Calculations on orthorhombic PdCd2Au intermetallic in Fmmm with WC (remark: doubtful: it includes the strain energy of another functional's geometry) yield an alloy formation enthalpy from the I4/mmm parent compounds PdAu3 and PdCd3 of -114.8 meV per atom.